Computed values

HSE06 ΔSCF on r2SCAN+rVV10 geometries gives a C atom (in a molecule with no bond to the surface; bonded to 3 H and C; one of 3 alike) of intact adsorbed tBuCOOH on amorphous SiO2 surface at a coverage of 4.1 OH per nm² (coverage 0.69 × 10¹⁴ cm⁻²) (remark: not checked against measurements; one small patch, and a learned potential made the glass; the surface is metastable, as it has a lower form) a core-level C 1s binding-energy shift (relative to C bonded to 3 H and C in gaseous tBuCOOH, a mean over 3 such atoms) of -0.51 eV.
PBEsol ΔSCF on r2SCAN+rVV10 geometries predicts that a C atom (in C6H5S; bonded to H and 2 C, and to W of the surface; C-C 1.44 to 1.47 Å, C-surface W 2.20 Å; one of 2 alike) of reacted PhSH (split into C6H5S (on W) and H (on W)) on bare W(110) (coverage 0.88 per nm²) (remark: not checked against measurements; other products may be lower) has a core-level C 1s binding-energy shift (relative to C bonded to H and 2 C in gaseous PhSH, C-C 1.39 Å, the higher in binding energy of 2 such, after adding the adsorbate-free surface's work function) of -1.44 eV.
PBEsol ΔSCF on r2SCAN+rVV10 geometries predicts that a C atom (in C6H18N3Ti; bonded to 3 H and N; one of 6 alike) of the adsorbed product of the step N-H* + Ti(NMe2)4 → N-Ti(NMe2)3* + HNMe2 on NH2- and NH-covered beta-phase Si3N4(0001) (6.0 and 6.0 per nm², respectively) (coverage 0.67 × 10¹⁴ cm⁻²) (remark: not checked against measurements; the product may have lower forms) has a ΔBE(C 1s) referenced to C with 3 H neighbors and one N neighbor in gaseous Ti(NMe2)4, 8-atom average of -0.91 eV.
r2SCAN ΔSCF on r2SCAN+rVV10 geometries gives a C atom (in C5H2F6O2; bonded to H and 2 C) of reacted hexafluoroacetylacetone (enol) (inserted into a surface Si-Si bond) on Si(100)-2×1 surface saturated with H–Si–Si–NH2 dimers, all oriented the same way within a row (coverage 0.85 × 10¹⁴ cm⁻²) (remark: not checked against measurements; other products may be lower) a C 1s core-level shift (CLS) referenced to C bonded to H and 2 C atoms in gas-phase hexafluoroacetylacetone (Hhfac) of -2.68 eV, an initial-state part of the C 1s shift (relative to C bonded to H and 2 C in gaseous Hhfac) of -0.94 eV and a final-state (screening) part of the C 1s shift (relative to C bonded to H and 2 C in gaseous Hhfac) of -1.74 eV.
r2SCAN ΔSCF on r2SCAN+rVV10 geometries predicts that a C atom (in a molecule with no bond to the surface; bonded to N and 3 C; one of 2 alike) of intact adsorbed W(NtBu)2(NMe2)2 on hydroxyl-covered (0001) face of alpha-Al2O3 bearing 15.3 bridged OH groups per square nanometre (coverage 0.73 × 10¹⁴ cm⁻²) (remark: not checked against measurements) has a core-level C 1s binding-energy shift (relative to C bonded to N and 3 C in gaseous W(NtBu)2(NMe2)2) of -0.64 eV, an initial-state part of the C 1s shift (relative to C bonded to N and 3 C in gaseous W(NtBu)2(NMe2)2) of 0.01 eV and a final-state (screening) part of the C 1s shift (relative to C bonded to N and 3 C in gaseous W(NtBu)2(NMe2)2) of -0.65 eV.
r2SCAN ΔSCF on r2SCAN+rVV10 geometries gives a C atom (in C2H6N; bonded to 3 H and N; C-N 1.45 Å) of the adsorbed product of the step Hf(NMe2)4 → Hf(NMe2)3* + NMe2* on bare wurtzite ZnO(10-10) (coverage 0.75 per nm²) (remark: not checked against measurements; the product may have lower forms) a C 1s CLS referenced to C bonded to 3 H and N in free Hf(NMe2)4, average of 8 like atoms of -1.04 eV, a ΔEIS(C 1s) relative to C bonded to 3 H and N in gaseous Hf(NMe2)4, averaged over 8 such atoms of 0.08 eV and a C 1s CLS final-state contribution (ref. C bonded to 3 H and N, gaseous Hf(NMe2)4, mean over 8 such atoms) of -1.12 eV.